DFT results

Sc2Te3 (Fddd)
functional: r²SCAN+rVV10
effective mass of electrons: 0.39 m0

Ba6Mn5O16 (Cmce)
functional: r²SCAN+U
effective mass of electrons: 24.00 m0

N2H3I3 (P21/m)
functional: r²SCAN+rVV10
effective mass of electrons: 0.66 m0

C19H17Cl2PPd (P-1)
functional: r²SCAN+rVV10
effective mass of electrons: 7.40 m0

K2CaGeCl6 (R3)
functional: r²SCAN+rVV10
effective mass of electrons: 1.20 m0

Sr2SnVO6 (P21/c)
functional: r²SCAN+U
effective mass of electrons: 3.60 m0

Ag2Ga2Te3Se (C2)
functional: r²SCAN+rVV10
effective mass of electrons: 0.10 m0

C7H12O6 (P21)
functional: r²SCAN+rVV10
effective mass of electrons: 5.10 m0

C6H4Cl3N (P21)
functional: r²SCAN+rVV10
effective mass of electrons: 7.40 m0

Sr4V2O9 (P-3c1)
functional: r²SCAN
effective mass of electrons: 14.00 m0

Y2Ag3BiS6 (C2/m)
functional: r²SCAN
effective mass of electrons: 0.51 m0

K2CoH5 (P4/mmm)
functional: r²SCAN
effective mass of electrons: 0.81 m0

PbZrO3 (P21/c)
functional: r²SCAN
effective mass of electrons: 1.10 m0

Ag6SeS2 (C2/m)
functional: r²SCAN
effective mass of electrons: 0.30 m0

CsRb(NO3)2 (C2/c)
functional: r²SCAN
effective mass of electrons: 2.30 m0

TlCu2ICl2 (P21/m)
functional: r²SCAN+rVV10
effective mass of electrons: 0.47 m0

MnPaCl6 (P-31m)
functional: r²SCAN+U+rVV10
effective mass of electrons: 7.10 m0

LiSc2Cl6 (R3)
functional: r²SCAN
effective mass of electrons: 6.00 m0

Cs2SrI4 (C2/m)
functional: r²SCAN+rVV10
effective mass of electrons: 0.59 m0

K4CdZnGe2 (C2/m)
functional: r²SCAN
effective mass of electrons: 0.63 m0

K2Pu3Cl8 (C2/m)
functional: r²SCAN+rVV10
effective mass of electrons: 4.20 m0

Tl3I2Cl (C2/c)
functional: r²SCAN+rVV10
effective mass of electrons: 0.42 m0

Cu2ZrTeSeS (C2/m)
functional: r²SCAN
effective mass of electrons: 0.42 m0

Ni2CoSbO6 (P1)
functional: r²SCAN+U
effective mass of electrons: 14.00 m0